DFT results

Calculations on the gas-phase oxidative addition WCp2 + CH4 → WH(CH3)Cp2 with PW6B95-D3(BJ)//ωB97X-D3(BJ) (remark: the same calculation in ωB97M-V missed its lab check on transition metals' reaction enthalpies; strong spin-orbit coupling is left out) yield a molar reaction enthalpy ΔrH at T = 298 K of -78.8 kJ mol⁻¹.